DFT results

| Compound | Case | Functional | Remark | Calculated gap of the cell at Γ (before the molecule comes) [eV] | Calculated gap of the cell at Γ (with the molecule beside it, before it reacts) [eV] | Calculated gap of the cell at Γ (in the product) [eV] |
|---|---|---|---|---|---|---|
| a-Si:H with 10 at.% H (H12Si108 model) | reaction Si-Si + CH3OH → Si-OCH3 + H-Si of one molecule with one Si-Si bond, selected typical bond: 2.36 Å, target Si coordination: 4 Si, leaving Si coordination: 4 Si, angles to the bond at the leaving atom: 88°, 102°, 111° | PBE0-D3(BJ) on r2SCAN+rVV10 geometries | a learned potential made the glass | 2.23 | 2.23 | 2.17 |